Compound  Symmetry  System  Method  Remark  Result
O-site F dopant in amorphous InGaZnO (In/Ga/Zn = 2/1/1)  -  charge +1, as a fluoride ion, with F bonded to Zn at 2.01 Å, Ga at 2.16 Å, In at 2.17 Å  r2SCAN  a learned potential made the glass  highest harmonic frequency from a partial Hessian of the defect atoms only 403 cm⁻¹; Bader charge of that F -0.79 e
stack of pseudomorphic Ge on Si0.25Ge0.75(001)  -  the stack's interface 1  HISS  not checked against measurements  conduction band offset (CBM of Si0.25Ge0.75 less that of Ge) -0.05 eV
a free-standing (100) film of 6 cation layers cut from monoclinic (P21/c) HfO2  -  with 1 HF taken up on each face per 27 Å² cell  r2SCAN+rVV10  not checked against measurements  cation-plane spacing d(1–2), numbered from the outermost plane, mean of top and bottom 2.246 Å; cation-plane spacing d(2–3), numbered from the outermost plane, mean of top and bottom 2.784 Å; cation-plane spacing d(3–4), numbered from the outermost plane, mean of top and bottom 2.236 Å
tungsten carbide (WC)  P-6m2  free-standing 0.61 nm diameter [0001] nanowire, wire stoichiometry W4C4, 8 atoms in the 1D unit cell  PBEsol on rescaled r2SCAN geometries  this method missed its lab check on elements' work functions; partly reconstructed from the ideal cut  workfunction ϕ 4.97 eV